Simulation summary

When Zn2Ga2S5 [P1] is calculated with r2SCAN meta-GGA, the volume is 21 Å³/atom.